Computed values

Compound	Symmetry	Case	Theory	Remark	Result
Zr₇RhInAl	P4mm, No. 99	neutral vacancy on the indium sublattice	DFT-r2SCAN	-	total magnetic moment change ΔM upon vacancy formation 0.00 μB
AgCuZnSiS4	Pc	-	DFT-HSE06	-	calculated min. direct gap 2.95 eV; bandgap calculated with spin–orbit coupling (SOC) 2.94 eV; density ρ 4.16 g/cc; energy relative to the most stable decomposition products 0 meV/atom
Cr₂ZrTe₄	Cm, No. 8	-	r²SCAN+rVV10	-	shear modulus G 26 GPa; modulus of elasticity 67 GPa
CaTe₂O₅	Pbcn, No. 60	(111) facet	DFT-r2SCAN	-	surface energy σ 0.4 J/m2
Hf3Zr9O4	R32	-	DFT-r2SCAN	-	density ρ 8.31 g/cc; energy relative to the most stable decomposition products 2 meV/atom; crystal binding energy relative to isolated atoms 6.62 eV/atom; density of states at the Fermi level 0.35 per eV per atom
Ga₇BN₈	Cm, No. 8	-	DFT-HSE06	-	ΔH_f -0.5 eV/atom
Na₂PdPtIn	Imm2, No. 44	-	r²SCAN+rVV10	-	atomic volume 21 Å³/atom
MgFeGe₂	Pbam, No. 55	-	DFT-r2SCAN	-	bulk modulus 76 GPa
CaInN	P6₃mc, No. 186	(101̄0) facet	DFT-r2SCAN	-	VBM depth below vacuum 3.6 eV
Ba₃Nd₂Ag₂O₅Te₂	Cmc2₁, No. 36	-	TASK	4f levels left out	calculated bandgap 2.9 eV
ZnIn₂S₄	P2₁/m, No. 11	-	r²SCAN+rVV10	-	ΔH_f -0.8 eV/atom
VBO₄	I4̄, No. 82	(112) facet	DFT-r2SCAN	-	surface energy σ 0.3 J/m2
Zn₂InSbN₄	Pmn2₁, No. 31	-	r²SCAN+rVV10	-	shear modulus G 67 GPa; modulus of elasticity 174 GPa
ordered Hg₀.₂₅Zn₀.₇₅S	I4̄2m, No. 121	-	DFT-HSE06	-	calculated min. direct gap 2.43 eV
Sr₂EuBiO₆	P2₁/c, No. 14	-	DFT-HSE06	-	calculated min. direct gap 3.55 eV
RaHfSe3	C2/m	-	DFT-r2SCAN	-	shear modulus G 12 GPa; modulus of elasticity 33 GPa